Calculated properties

When A15 AlMo3 (#223) (ε_[111] = +1%, uniaxial) is calculated with SG4, the volume is 15.0 Å³/atom.